[r2SCAN meta-GGA] Mn₂FeCo in P4mm, tetragonal: ρ = 7.57 g/cc, energy relative to competing phases = 39 meV atom⁻¹, cohesive energy = 4.09 eV/atom, DOS at the Fermi level = 0.37 per eV per atom